First-principles data

amorphous indium gallium zinc oxide with an atomic ratio of In:Ga:Zn = 5:1:6, Zn atom (bonded to 4 O; 3.03 Å from the defect) at an O vacancy (charge +2; the missing O was bonded to 4 Zn; nearest metals Zn at 2.5 Å, Zn at 2.6 Å, Zn at 2.6 Å, Zn at 2.9 Å and Zn at 3.0 Å) by LAK on r2SCAN geometries (remark: such values missed their lab check; a learned potential made the glass) → zinc-67 quadrupolar coupling C_Q 31.4 MHz
non-crystalline In-Zn oxide of metal composition In:Zn = 2:1, Zn atom (bonded to 4 O; to 5 O without the defect; 2.23 Å from the defect) at an O vacancy with one H 4.4 Å away (charge -1; as H on metal; the missing O was bonded to 2 In and 2 Zn; the metals nearest to the vacant site are In at 1.8 Å, In at 2.0 Å, Zn at 2.2 Å, Zn at 3.2 Å and In at 3.5 Å) by DFT-r2SCAN (remark: such values missed their lab check; a learned potential made the glass; the structure isn't a minimum in HSE06; it may ionize in a larger cell; metals trap two of the electrons, and in HSE06 such forms are almost never as stable as charge +1) → zinc-67 quadrupolar coupling C_Q 47.4 MHz, ηQ 0.27
non-crystalline In-Zn oxide of metal composition In:Zn = 1:5, Zn atom (bonded to 4 O; 2.83 Å from the defect) at interstitial H (charge +1; as a hydroxyl; nearest metals Zn at 2.4 Å, Zn at 2.4 Å, Zn at 2.5 Å, Zn at 2.8 Å and Zn at 2.8 Å) by LAK on r2SCAN geometries (remark: such values missed their lab check; a learned potential made the glass) → zinc-67 quadrupolar coupling C_Q 25.6 MHz
non-crystalline Ga-Zn oxide of metal composition Ga:Zn = 1:1, Zn atom (bonded to 4 O; 3.23 Å from the defect) at an O vacancy (charge +2; the missing O was bonded to 2 Ga and 1 Zn; nearest metals Ga at 2.0 Å, Ga at 2.1 Å, Zn at 2.1 Å, Ga at 2.2 Å and Ga at 3.2 Å) by HSE06 on r2SCAN geometries (remark: such values missed their lab check; a learned potential made the glass; includes a lasting rearrangement of the glass) → zinc-67 quadrupolar coupling C_Q -23.4 MHz